{"compound": "C13H19NO2", "space_group": "Cc", "method": "r2SCAN+rVV10", "distance to the next valence band [eV]": 0.00}
{"compound": "Na3Al(PO4)2", "space_group": "C2/m", "method": "r2SCAN meta-GGA", "distance to the next valence band [eV]": 0.47}
{"compound": "GeIrTe", "space_group": "P21/c", "method": "r2SCAN meta-GGA", "distance to the next valence band [eV]": 0.39}
{"compound": "C9H16B9CoP2", "space_group": "P-1", "method": "r2SCAN+rVV10", "distance to the next valence band [eV]": 0.17}
{"compound": "RbTlMgBr6", "space_group": "P312", "method": "r2SCAN+rVV10", "distance to the next valence band [eV]": 0.00}
{"compound": "ordered Sr0.5Ca0.5WO4", "space_group": "I-4m2", "method": "r2SCAN meta-GGA", "distance to the next valence band [eV]": 0.00}
{"compound": "CsRb2H3", "space_group": "P-3m1", "method": "r2SCAN+rVV10", "distance to the next valence band [eV]": 0.42}
{"compound": "Li2MgHfSe4", "space_group": "P2/m", "method": "r2SCAN meta-GGA", "distance to the next valence band [eV]": 0.00}
{"compound": "ordered RbCaSb0.5P0.5", "space_group": "P4mm", "method": "r2SCAN+rVV10", "distance to the next valence band [eV]": 0.00}
{"compound": "Sr2CuNSe", "space_group": "P4/mmm", "method": "r2SCAN meta-GGA", "distance to the next valence band [eV]": 0.00}
{"compound": "Ca2CdSb2", "space_group": "Pnma", "method": "r2SCAN+rVV10", "distance to the next valence band [eV]": 0.11}
{"compound": "RbMgAuS2", "space_group": "Cmme", "method": "r2SCAN+rVV10", "distance to the next valence band [eV]": 0.35}
{"compound": "ZnSnSi2O6", "space_group": "C2/c", "method": "r2SCAN meta-GGA", "distance to the next valence band [eV]": 0.47}
{"compound": "cesium tungstate (Cs2WO4)", "space_group": "C2/m", "method": "r2SCAN meta-GGA", "distance to the next valence band [eV]": 0.00}
{"compound": "Cs2BaV2O7", "space_group": "R-3m", "method": "r2SCAN meta-GGA", "distance to the next valence band [eV]": 0.00}
{"compound": "KNaCuP", "space_group": "P2_1/m", "method": "r2SCAN meta-GGA", "distance to the next valence band [eV]": 0.00}